Relaxed structures from a DFT study of these cases:
- an O vacancy with added H near the interface of SiO2 on Si(001) (model 3)
- an O vacancy near the interface of SiO2 on Si(001) (model 3)

They can include metastable forms and reference structures, such as a clean host or a free molecule. Learned potentials proposed many of the starting structures, and made any amorphous part.

A periodic cell (H7O68Si133, charge +1), relaxed in r2SCAN:
208
Lattice="10.8886 0 0 0 10.8886 0 0.5359 0.1607 30.0152" pbc="T T T"
O 2.812 8.201 0.145
O 8.32 2.715 0.239
Si 4.402 4.112 0.626
Si 1.657 7.109 0.593
Si 3.933 9.323 0.616
Si 1.291 1.295 0.705
Si 9.144 9.106 0.741
Si 7.252 1.569 0.763
Si 9.435 3.785 0.821
Si 7.454 7.387 0.762
Si 2.819 5.419 1.838
Si 5.579 8.22 1.935
Si 2.835 0.046 1.962
Si 8.327 5.529 1.962
Si 0.095 8.216 1.964
Si 5.68 2.779 2.05
Si 8.303 10.854 2.09
Si 0.047 2.628 2.165
Si 4.231 1.398 3.324
Si 1.489 4.098 3.314
Si 4.222 6.773 3.252
Si 1.46 9.58 3.339
Si 6.985 4.176 3.393
Si 9.718 6.801 3.373
Si 6.843 9.577 3.402
Si 9.633 1.279 3.51
Si 2.857 8.166 4.627
Si 2.858 2.753 4.686
Si 0.167 5.444 4.733
Si 5.559 5.483 4.715
Si 8.282 8.181 4.685
Si 5.536 0.054 4.76
Si 8.296 2.75 4.752
Si 0.149 10.86 4.809
Si 1.505 1.39 6.085
Si 6.92 1.407 6.105
Si 4.21 4.111 6.072
Si 9.683 4.088 6.094
Si 1.526 6.83 6.059
Si 6.931 6.838 6.076
Si 4.178 9.531 6.056
Si 9.634 9.511 6.104
Si 5.565 2.765 7.447
Si 2.866 5.477 7.447
Si 8.298 5.456 7.421
Si 0.137 8.159 7.426
Si 5.563 8.202 7.431
Si 2.842 10.9 7.433
Si 8.291 10.915 7.449
Si 0.141 2.729 7.462
Si 4.202 1.392 8.775
Si 9.654 1.377 8.832
Si 1.502 4.101 8.802
Si 6.943 4.11 8.807
Si 4.227 6.84 8.824
Si 9.672 6.8 8.781
Si 1.475 9.54 8.791
Si 6.914 9.566 8.804
Si 5.551 0.067 10.147
Si 8.297 8.166 10.106
Si 2.875 2.751 10.157
Si 8.286 2.752 10.191
Si 11.015 5.438 10.155
Si 5.602 5.473 10.177
Si 2.843 8.209 10.171
Si 11.021 10.886 10.175
Si 1.518 1.38 11.501
Si 6.876 1.419 11.547
Si 4.244 4.107 11.536
Si 1.496 6.79 11.503
Si 6.989 6.824 11.529
Si 9.623 9.506 11.488
Si 4.196 9.618 11.517
Si 9.661 4.109 11.557
Si 11.046 2.716 12.847
Si 10.954 8.088 12.826
Si 5.613 8.253 12.78
Si 8.218 10.86 12.803
Si 2.874 0.096 12.943
Si 2.886 5.463 12.881
Si 5.564 2.803 12.991
Si 8.321 5.468 12.968
Si 9.592 1.332 14.069
Si 4.319 6.893 14.142
Si 1.401 9.504 14.072
Si 1.546 4.052 14.217
Si 6.898 9.541 14.25
Si 4.217 1.463 14.416
Si 6.937 4.175 14.393
Si 9.675 6.821 14.377
Si 2.991 8.385 15.333
Si 10.879 10.782 15.392
Si 8.357 2.664 15.546
Si 11.079 5.332 15.614
Si 5.707 5.801 15.697
Si 8.257 8.223 15.662
Si 5.614 10.93 15.676
Si 3.011 3.022 15.787
O 1.083 0.893 16.106
H 2.104 7.393 16.194
Si 10.076 3.605 16.82
Si 4.071 4.752 16.908
Si 4.029 9.702 16.919
Si 9.441 9.751 16.928
Si 7.284 1.14 16.969
Si 1.845 6.081 17.129
Si 0.81 1.989 17.269
O 2.31 2.636 17.283
Si 6.905 7.157 17.266
O 8.381 10.901 17.507
H 3.065 10.617 17.586
O 10.178 8.886 18.127
O 6.641 2.048 18.17
H 9.676 4.003 18.182
O 4.879 4.114 18.189
O 1.17 6.912 18.36
Si 5.372 8.544 18.398
O 11.195 1.171 18.565
Si 6.203 3.451 18.867
O 7.469 4.479 18.863
O 9.55 6.398 18.922
Si 10.679 7.571 18.96
Si 7.963 6.02 19.129
O 5.99 9.808 19.258
O 4.71 7.514 19.5
Si 10.903 1.188 20.158
O 5.777 3.133 20.37
O 11.055 8.074 20.442
O 9.31 1.114 20.499
O 0.636 2.563 20.697
O 7.728 6.308 20.717
Si 5.643 10.377 20.75
O 4.666 0.769 20.759
O 0.693 10.723 20.75
O 3.217 2.905 21.038
Si 4.529 7.638 21.124
Si 4.693 2.317 21.245
O 1.575 4.925 21.41
Si 10.932 9.382 21.398
O 7.029 10.842 21.405
O 3.011 7.219 21.469
O 4.89 9.168 21.532
Si 8.594 0.192 21.642
Si 1.75 3.305 21.6
O 9.346 9.644 21.626
O 5.503 6.642 21.925
Si 6.999 6.085 22.163
Si 2.321 6.032 22.331
O 6.978 4.524 22.607
O 5.217 2.489 22.765
O 0.788 9.115 22.793
O 8.781 0.903 23.068
O 1.481 2.8 23.103
O 3.481 5.214 23.107
O 1.345 6.652 23.449
O 7.674 6.941 23.358
Si 6.215 3.471 23.591
H 1.934 3.206 23.85
Si 0.65 8.015 23.971
O 9.997 7.693 24.222
O 7.237 2.54 24.419
Si 8.109 1.179 24.508
O 5.35 4.333 24.654
Si 3.93 5.094 24.65
Si 8.56 7.187 24.696
O 7.187 10.785 24.919
O 2.754 4.188 25.311
O 4.061 6.555 25.313
O 1.313 8.568 25.315
O 9.329 1.413 25.539
O 8.698 5.785 25.509
O 7.951 8.345 25.66
O 5.435 8.819 25.72
H 2.807 10.551 25.813
Si 6.883 9.539 25.922
O 0.76 2.687 26.165
Si 4.543 7.644 26.416
Si 2.131 9.408 26.433
Si 2.042 3.558 26.621
Si 10.161 2.226 26.654
O 9.351 3.595 26.988
Si 8.967 5.175 26.988
O 3.241 8.374 27.048
O 3.126 2.605 27.341
O 5.297 4.144 27.416
O 6.937 10.165 27.422
O 5.403 6.823 27.527
O 1.647 4.782 27.59
O 1.107 9.958 27.562
O 5.39 1.439 27.728
O 10.191 6.021 27.666
O 7.61 5.358 27.84
O 10.363 1.19 27.89
Si 4.581 2.808 28.011
Si 6.025 5.438 28.099
Si 6.16 0.221 28.484
Si 0.581 5.531 28.544
Si 11.032 10.764 28.579
O 9.921 9.74 29.18
O 1.369 6.735 29.282
H 7.702 7.31 29.344
O 5.097 10.189 29.291
O 7.218 0.918 29.483
O 4.429 3.098 29.601
O 10.906 4.455 29.603
H 2.343 2.395 29.722
O 5.762 5.356 29.704
O 0.962 0.332 29.895

A periodic cell (H7O68Si133, charge -1), relaxed in r2SCAN:
208
Lattice="10.8886 0 0 0 10.8886 0 0.5359 0.1607 30.0152" pbc="T T T"
O 2.791 8.207 0.136
O 8.302 2.715 0.236
Si 4.377 4.119 0.629
Si 1.641 7.114 0.602
Si 3.912 9.33 0.612
Si 1.258 1.308 0.716
Si 9.119 9.11 0.721
Si 7.226 1.58 0.774
Si 9.415 3.783 0.832
Si 7.427 7.388 0.753
Si 2.79 5.417 1.839
Si 5.549 8.215 1.931
Si 2.799 0.04 1.959
Si 8.293 5.526 1.957
Si 0.062 8.213 1.957
Si 5.644 2.778 2.052
Si 8.271 10.848 2.083
Si 10.901 2.624 2.183
Si 4.194 1.389 3.323
Si 1.457 4.095 3.317
Si 4.185 6.766 3.253
Si 1.422 9.572 3.339
Si 6.95 4.17 3.395
Si 9.681 6.796 3.367
Si 6.811 9.57 3.399
Si 9.595 1.265 3.516
Si 2.811 8.151 4.63
Si 2.816 2.739 4.685
Si 0.123 5.434 4.73
Si 5.508 5.464 4.715
Si 8.24 8.165 4.684
Si 5.494 0.038 4.759
Si 8.25 2.731 4.755
Si 0.105 10.842 4.814
Si 1.462 1.377 6.083
Si 6.873 1.385 6.114
Si 4.163 4.084 6.08
Si 9.637 4.073 6.09
Si 1.477 6.811 6.063
Si 6.871 6.823 6.064
Si 4.132 9.514 6.056
Si 9.588 9.489 6.111
Si 8.219 5.425 7.399
Si 2.814 5.451 7.447
Si 10.965 8.128 7.438
Si 5.511 8.182 7.436
Si 2.79 10.878 7.43
Si 5.504 2.724 7.462
Si 10.982 2.711 7.457
Si 8.238 10.884 7.459
Si 4.151 1.336 8.801
Si 9.609 1.352 8.825
Si 1.451 4.076 8.805
Si 6.88 4.08 8.806
Si 4.174 6.813 8.822
Si 9.565 6.769 8.76
Si 1.424 9.518 8.786
Si 6.856 9.537 8.825
Si 10.894 5.398 10.103
Si 8.219 8.127 10.135
Si 2.822 2.709 10.161
Si 8.215 2.701 10.178
Si 5.545 5.445 10.18
Si 2.789 8.184 10.162
Si 5.487 10.89 10.203
Si 10.966 10.857 10.171
Si 1.341 6.793 11.394
Si 1.481 1.321 11.505
Si 4.19 4.073 11.528
Si 9.58 4.053 11.533
Si 9.556 9.487 11.489
Si 6.826 1.382 11.576
Si 6.908 6.781 11.575
Si 4.151 9.519 11.59
Si 2.687 5.432 12.689
Si 10.951 2.638 12.808
Si 10.913 8.117 12.821
Si 8.141 10.786 12.847
Si 5.511 8.11 12.934
Si 5.546 2.796 13.016
Si 8.276 5.426 12.962
Si 2.829 10.925 12.967
Si 9.568 1.229 14.096
Si 1.432 4.033 14.079
Si 3.94 6.796 14.08
Si 1.386 9.465 14.138
Si 9.653 6.782 14.313
Si 6.828 9.48 14.35
Si 4.2 1.431 14.394
Si 6.985 4.112 14.442
Si 10.907 10.755 15.437
Si 8.405 2.608 15.549
Si 11.134 5.414 15.526
Si 2.66 8.108 15.514
Si 3.073 3.174 15.553
Si 8.266 8.12 15.677
Si 5.559 10.937 15.767
Si 3.864 5.361 15.895
O 1.109 0.891 16.12
Si 6.045 5.145 16.412
Si 10.156 3.662 16.698
Si 4.021 9.486 16.823
Si 9.438 9.687 16.934
Si 7.335 1.128 17.041
Si 1.847 6.364 17.007
O 2.442 2.783 17.067
Si 0.952 2.111 17.177
Si 7.11 7 17.422
O 8.371 10.82 17.432
O 6.031 3.939 17.537
H 3.147 10.306 17.718
H 9.754 4.061 18.059
H 1.965 5.305 18.072
O 1.147 7.493 18.054
Si 5.454 8.434 18.329
O 9.936 9.006 18.342
O 7.125 1.869 18.507
O 0.537 1.379 18.574
Si 6.72 3.397 18.875
Si 10.773 7.761 18.98
O 9.827 6.436 19.137
O 6.018 9.786 19.126
O 7.92 4.418 19.303
Si 8.258 6.03 19.313
O 4.784 7.501 19.521
Si 10.998 1.334 20.122
O 5.656 3.357 20.084
O 9.396 1.194 20.415
O 4.781 0.886 20.549
O 0.382 8.237 20.454
Si 5.708 10.45 20.571
O 0.604 2.721 20.758
O 7.881 6.487 20.845
O 0.793 10.898 20.788
Si 4.733 2.433 21.03
O 3.217 2.948 20.965
Si 4.605 7.745 21.111
O 7.104 10.889 21.239
O 1.648 5.045 21.39
O 4.939 9.303 21.443
Si 11.047 9.529 21.389
Si 8.655 0.256 21.519
O 3.089 7.355 21.513
Si 1.792 3.423 21.573
O 9.444 9.733 21.569
O 5.576 6.793 21.982
Si 7.064 6.221 22.213
Si 2.376 6.152 22.312
O 5.32 2.59 22.54
O 7.024 4.644 22.618
O 0.82 9.262 22.838
O 8.769 0.947 22.977
O 1.574 2.932 23.095
O 3.513 5.308 23.103
O 1.381 6.76 23.425
Si 6.236 3.523 23.492
O 7.691 7.044 23.46
H 2.032 3.36 23.824
Si 0.695 8.117 23.963
O 7.221 2.559 24.336
O 10.054 7.77 24.272
Si 8.116 1.213 24.419
O 5.331 4.29 24.601
Si 3.959 5.129 24.632
Si 8.62 7.265 24.755
O 7.224 10.814 24.893
O 2.758 4.262 25.309
O 4.135 6.568 25.331
O 1.383 8.633 25.316
O 9.338 1.472 25.451
O 8.743 5.844 25.542
O 8.029 8.415 25.743
O 5.493 8.836 25.712
Si 6.925 9.589 25.922
H 2.857 10.617 25.886
O 0.766 2.713 26.124
Si 4.598 7.673 26.42
Si 2.181 9.448 26.457
Si 10.165 2.241 26.595
Si 2.036 3.593 26.591
O 9.366 3.609 26.971
Si 8.975 5.187 27.002
O 3.297 8.407 27.05
O 3.115 2.632 27.307
O 5.277 4.179 27.405
O 6.932 10.228 27.415
O 5.445 6.859 27.547
O 1.622 4.787 27.586
O 1.137 9.958 27.589
O 5.363 1.466 27.725
O 10.176 6.03 27.716
O 10.356 1.172 27.808
O 7.608 5.333 27.844
Si 4.559 2.84 27.996
Si 6.027 5.451 28.108
Si 6.134 0.252 28.485
Si 0.575 5.526 28.567
Si 11.018 10.774 28.559
O 9.904 9.751 29.157
O 1.37 6.733 29.283
H 7.673 7.313 29.334
O 5.078 10.202 29.283
O 7.186 0.947 29.483
O 4.395 3.127 29.581
O 10.911 4.444 29.623
H 2.327 2.411 29.744
O 5.753 5.358 29.709
O 0.91 0.38 29.879

A periodic cell (H7O68Si133, charge +1), relaxed in r2SCAN:
208
Lattice="10.8886 0 0 0 10.8886 0 0.5359 0.1607 30.0152" pbc="T T T"
O 2.811 8.193 0.149
O 8.318 2.708 0.241
Si 4.398 4.106 0.638
Si 1.657 7.1 0.601
Si 3.931 9.315 0.624
Si 1.289 1.287 0.717
Si 9.139 9.103 0.747
Si 7.248 1.566 0.77
Si 9.436 3.777 0.823
Si 7.452 7.38 0.769
Si 2.818 5.413 1.849
Si 5.577 8.212 1.943
Si 2.833 0.036 1.971
Si 8.327 5.521 1.967
Si 0.092 8.209 1.968
Si 5.677 2.772 2.06
Si 8.298 10.849 2.097
Si 0.043 2.62 2.173
Si 4.228 1.389 3.333
Si 1.487 4.089 3.322
Si 4.22 6.765 3.264
Si 1.456 9.57 3.348
Si 6.984 4.168 3.401
Si 9.715 6.794 3.379
Si 6.84 9.569 3.41
Si 9.629 1.272 3.519
Si 2.853 8.156 4.639
Si 2.855 2.744 4.696
Si 0.164 5.437 4.74
Si 5.557 5.473 4.727
Si 8.279 8.173 4.693
Si 5.533 0.045 4.769
Si 8.293 2.742 4.763
Si 0.144 10.852 4.818
Si 1.502 1.381 6.096
Si 6.915 1.397 6.116
Si 4.207 4.101 6.084
Si 9.681 4.081 6.103
Si 1.521 6.818 6.072
Si 6.929 6.83 6.086
Si 4.174 9.522 6.067
Si 9.629 9.502 6.116
Si 8.297 5.449 7.431
Si 11.019 8.149 7.44
Si 5.559 8.193 7.443
Si 2.838 10.889 7.444
Si 0.139 2.723 7.472
Si 5.56 2.751 7.46
Si 2.861 5.465 7.461
Si 8.285 10.905 7.461
Si 4.199 1.374 8.792
Si 9.651 1.37 8.838
Si 1.501 4.087 8.821
Si 6.939 4.103 8.812
Si 4.22 6.832 8.834
Si 9.666 6.79 8.799
Si 1.471 9.529 8.804
Si 6.908 9.555 8.82
Si 8.287 8.156 10.127
Si 2.872 2.728 10.177
Si 8.283 2.746 10.195
Si 11.018 5.434 10.172
Si 5.596 5.462 10.181
Si 2.838 8.198 10.188
Si 5.541 10.935 10.173
Si 11.017 10.88 10.181
Si 1.518 1.351 11.525
Si 4.242 4.096 11.542
Si 1.497 6.785 11.528
Si 6.966 6.814 11.543
Si 9.623 9.501 11.496
Si 6.873 1.413 11.551
Si 9.657 4.102 11.561
Si 4.183 9.597 11.553
Si 11.046 2.707 12.845
Si 10.961 8.103 12.844
Si 5.582 8.214 12.825
Si 8.213 10.855 12.803
Si 2.901 5.453 12.898
Si 5.563 2.794 12.998
Si 8.313 5.468 12.964
Si 2.846 10.942 12.99
Si 9.606 1.315 14.062
Si 1.532 4.055 14.214
Si 4.284 6.876 14.223
Si 1.426 9.435 14.166
Si 6.885 9.538 14.24
Si 4.205 1.457 14.414
Si 6.955 4.159 14.39
Si 9.671 6.819 14.359
Si 10.897 10.789 15.403
Si 8.399 2.675 15.531
Si 2.823 8.152 15.545
Si 11.112 5.391 15.605
Si 8.276 8.251 15.642
Si 5.75 5.761 15.742
Si 5.576 10.902 15.664
Si 3.013 3.038 15.778
O 1.088 0.939 16.092
Si 10.106 3.659 16.811
Si 3.936 4.893 16.828
Si 7.26 1.149 16.888
Si 1.888 6.463 16.895
Si 3.988 9.651 16.892
Si 9.425 9.799 16.931
Si 6.913 7.216 17.25
Si 0.827 2.03 17.26
O 2.347 2.648 17.302
O 8.343 10.938 17.5
H 3.064 10.584 17.599
O 6.566 2.105 18.058
H 9.678 4.02 18.178
O 10.107 8.958 18.175
O 1.169 7.061 18.256
O 4.697 4.113 18.354
Si 5.363 8.581 18.39
O 11.203 1.201 18.552
O 7.409 4.556 18.766
Si 6.26 3.449 18.862
O 9.569 6.431 18.902
Si 10.687 7.627 18.922
H 4.014 3.804 18.991
Si 7.975 6.092 19.09
O 5.986 9.846 19.256
O 4.749 7.536 19.517
Si 10.943 1.21 20.145
O 5.878 3.1 20.361
O 11.07 8.085 20.425
O 9.356 1.181 20.523
O 0.733 2.57 20.673
O 7.743 6.282 20.696
Si 5.663 10.402 20.749
O 0.712 10.736 20.732
O 4.66 0.786 20.784
O 3.331 3.041 20.818
Si 4.568 7.666 21.135
Si 4.736 2.336 21.229
O 1.623 4.944 21.414
Si 10.938 9.394 21.371
O 7.048 10.922 21.373
Si 1.865 3.332 21.524
O 3.047 7.252 21.486
Si 8.619 0.23 21.631
O 4.94 9.193 21.554
O 9.349 9.674 21.582
O 5.538 6.662 21.934
Si 7.032 6.095 22.155
Si 2.349 6.066 22.342
O 6.989 4.534 22.607
O 5.173 2.56 22.756
O 0.774 9.135 22.778
O 1.793 2.716 23.003
O 8.795 0.9 23.078
O 3.505 5.247 23.121
O 7.73 6.945 23.338
O 1.349 6.678 23.438
Si 6.213 3.499 23.597
H 2.148 3.175 23.774
Si 0.664 8.046 23.967
O 10.021 7.72 24.264
O 7.214 2.527 24.394
Si 8.101 1.174 24.508
O 5.365 4.361 24.668
Si 3.935 5.108 24.669
Si 8.579 7.197 24.703
O 7.176 10.782 24.913
O 2.76 4.176 25.296
O 4.042 6.56 25.345
O 1.365 8.611 25.285
O 9.308 1.423 25.546
O 8.707 5.792 25.51
O 7.94 8.346 25.655
O 5.426 8.818 25.728
Si 6.873 9.54 25.925
H 2.832 10.589 25.863
O 0.752 2.683 26.145
Si 4.535 7.653 26.442
Si 2.142 9.433 26.445
Si 2.031 3.556 26.608
Si 10.156 2.23 26.657
O 9.353 3.604 26.989
Si 8.964 5.182 26.994
O 3.237 8.389 27.07
O 3.113 2.609 27.34
O 5.28 4.149 27.421
O 6.929 10.174 27.42
O 5.397 6.829 27.546
O 1.625 4.785 27.564
O 1.086 9.957 27.553
O 5.374 1.439 27.733
O 10.181 6.029 27.681
O 7.598 5.356 27.831
O 10.361 1.196 27.89
Si 4.566 2.81 28.018
Si 6.016 5.437 28.109
Si 6.151 0.224 28.491
Si 0.576 5.526 28.546
Si 11.024 10.765 28.583
O 9.912 9.745 29.185
O 1.377 6.721 29.284
O 5.094 10.183 29.295
H 7.7 7.302 29.351
O 7.211 0.921 29.483
O 4.418 3.1 29.605
O 10.907 4.442 29.598
H 2.342 2.39 29.737
O 5.763 5.347 29.713
O 0.965 0.329 29.891

A periodic cell (H7O68Si133, charge +1), relaxed in r2SCAN:
208
Lattice="10.8886 0 0 0 10.8886 0 0.5359 0.1607 30.0152" pbc="T T T"
O 2.815 8.2 0.143
O 8.323 2.712 0.24
Si 4.411 4.109 0.636
Si 1.661 7.107 0.599
Si 3.935 9.321 0.621
Si 1.298 1.295 0.718
Si 9.148 9.105 0.748
Si 7.256 1.568 0.772
Si 9.438 3.782 0.825
Si 7.459 7.385 0.767
Si 2.825 5.417 1.842
Si 5.582 8.219 1.939
Si 2.84 0.043 1.971
Si 8.331 5.527 1.967
Si 0.1 8.214 1.97
Si 5.686 2.777 2.061
Si 8.308 10.853 2.097
Si 0.049 2.628 2.171
Si 4.234 1.396 3.333
Si 1.493 4.097 3.318
Si 4.225 6.773 3.258
Si 1.462 9.578 3.347
Si 6.99 4.175 3.401
Si 9.721 6.8 3.379
Si 6.845 9.576 3.407
Si 9.635 1.279 3.518
Si 2.859 8.163 4.636
Si 2.86 2.752 4.693
Si 0.17 5.444 4.737
Si 5.562 5.483 4.722
Si 8.284 8.18 4.691
Si 5.539 0.052 4.767
Si 8.299 2.75 4.761
Si 0.15 10.86 4.816
Si 1.507 1.39 6.093
Si 6.92 1.406 6.113
Si 4.211 4.112 6.078
Si 9.687 4.089 6.101
Si 1.526 6.827 6.068
Si 6.933 6.838 6.082
Si 4.179 9.53 6.063
Si 9.633 9.51 6.112
Si 8.302 5.457 7.427
Si 0.135 8.159 7.435
Si 5.563 8.201 7.439
Si 2.843 10.899 7.44
Si 0.144 2.73 7.469
Si 5.565 2.764 7.454
Si 2.866 5.473 7.456
Si 8.29 10.914 7.458
Si 4.202 1.391 8.782
Si 9.655 1.378 8.836
Si 1.506 4.095 8.815
Si 6.946 4.112 8.81
Si 4.224 6.841 8.83
Si 9.67 6.801 8.792
Si 1.474 9.539 8.798
Si 6.911 9.565 8.815
Si 8.292 8.167 10.12
Si 5.545 0.065 10.158
Si 2.873 2.737 10.174
Si 8.288 2.754 10.194
Si 11.02 5.442 10.161
Si 5.602 5.472 10.177
Si 2.84 8.209 10.181
Si 11.021 10.889 10.179
Si 1.518 1.362 11.526
Si 6.877 1.42 11.547
Si 4.247 4.105 11.534
Si 1.497 6.792 11.517
Si 6.972 6.828 11.538
Si 9.626 9.51 11.494
Si 4.182 9.623 11.532
Si 9.666 4.111 11.556
Si 10.96 8.105 12.837
Si 5.585 8.249 12.794
Si 8.221 10.867 12.804
Si 11.052 2.721 12.851
Si 2.902 5.464 12.883
Si 5.565 2.8 12.99
Si 8.32 5.474 12.955
Si 2.846 10.95 12.986
Si 9.601 1.335 14.071
Si 1.552 4.062 14.215
Si 4.28 6.921 14.171
Si 1.416 9.442 14.158
Si 6.886 9.547 14.237
Si 4.197 1.475 14.409
Si 6.956 4.171 14.374
Si 9.68 6.816 14.361
Si 10.878 10.783 15.401
Si 8.389 2.691 15.545
Si 2.804 8.14 15.531
Si 11.131 5.391 15.607
Si 8.271 8.245 15.64
Si 5.709 5.781 15.654
Si 5.598 10.94 15.653
Si 3.022 3.05 15.796
O 1.083 0.895 16.114
Si 10.12 3.654 16.806
Si 3.977 9.679 16.832
Si 7.258 1.182 16.935
Si 4.044 4.824 16.891
Si 1.932 6.423 16.904
Si 9.41 9.793 16.934
Si 6.933 7.13 17.229
Si 0.827 2.011 17.26
O 2.339 2.626 17.289
O 8.328 10.929 17.51
H 3.109 10.566 17.656
O 6.575 2.102 18.118
H 9.708 4.019 18.176
O 4.861 4.244 18.227
Si 5.431 8.617 18.236
O 10.109 8.945 18.171
O 1.196 7.061 18.257
O 11.199 1.202 18.565
Si 6.181 3.504 18.836
O 7.479 4.497 18.859
O 9.585 6.417 18.901
Si 10.7 7.615 18.912
Si 8.004 6.031 19.106
H 4.029 6.848 19.115
O 6.011 9.715 19.293
O 4.613 7.528 19.496
Si 10.904 1.177 20.149
O 5.772 3.159 20.347
O 11.089 8.065 20.418
O 9.311 1.085 20.496
O 4.706 0.77 20.726
O 0.625 2.538 20.74
O 7.755 6.317 20.704
Si 5.663 10.373 20.742
O 0.703 10.712 20.736
O 3.22 2.879 21.038
Si 4.711 2.322 21.221
Si 4.51 7.65 21.235
O 1.577 4.891 21.447
Si 10.955 9.362 21.378
O 7.047 10.791 21.416
O 3.005 7.179 21.479
O 4.862 9.179 21.526
Si 8.616 0.16 21.644
Si 1.757 3.266 21.62
O 9.37 9.616 21.63
O 5.539 6.648 21.903
Si 7.048 6.081 22.152
Si 2.308 5.992 22.372
O 6.993 4.525 22.594
O 5.243 2.483 22.74
O 0.822 9.091 22.77
O 8.794 0.874 23.068
O 1.524 2.761 23.129
O 3.507 5.216 23.121
O 7.69 6.945 23.353
O 1.351 6.642 23.479
Si 6.236 3.463 23.578
H 1.983 3.169 23.872
Si 0.66 8.023 23.972
O 10.005 7.711 24.217
O 7.261 2.533 24.397
Si 8.126 1.167 24.507
O 5.373 4.317 24.646
Si 3.955 5.081 24.669
Si 8.573 7.193 24.7
O 7.192 10.784 24.923
O 2.773 4.18 25.319
O 4.09 6.547 25.316
O 1.329 8.589 25.304
O 9.345 1.408 25.533
O 8.715 5.788 25.501
O 7.956 8.346 25.659
O 5.441 8.816 25.721
H 2.828 10.557 25.831
Si 6.888 9.54 25.931
O 0.771 2.687 26.164
Si 4.555 7.642 26.426
Si 2.141 9.413 26.441
Si 2.051 3.554 26.631
Si 10.172 2.223 26.653
O 9.357 3.593 26.975
Si 8.977 5.173 26.984
O 3.244 8.364 27.044
O 3.133 2.599 27.347
O 5.295 4.149 27.414
O 6.94 10.165 27.428
O 5.413 6.825 27.536
O 1.653 4.782 27.591
O 1.11 9.955 27.561
O 5.4 1.44 27.726
O 10.201 6.018 27.659
O 7.615 5.354 27.826
O 10.371 1.188 27.887
Si 4.588 2.807 28.018
Si 6.033 5.434 28.105
Si 6.163 0.222 28.493
Si 0.586 5.529 28.549
Si 11.039 10.764 28.586
O 9.927 9.742 29.185
O 1.373 6.733 29.284
H 7.71 7.307 29.348
O 5.095 10.189 29.291
O 7.22 0.917 29.488
O 4.441 3.097 29.604
O 10.903 4.45 29.598
H 2.353 2.4 29.74
O 5.777 5.348 29.708
O 0.976 0.336 29.891
